BaSrAg2Zn2 (space group P-3m1), (11-20) surface, 9.2 Å film / PBEsol / surface energy per unit area: 0.71 J/m2